## DyNi4P12 in No. 204
DFT (PBE) results
heat of formation: -0.37 eV/atom

## ZrNb2RuSi4 in No. 6
MS2 results
remark: doubtful: it includes the strain energy of another functional's geometry
heat of formation: -0.48 eV/atom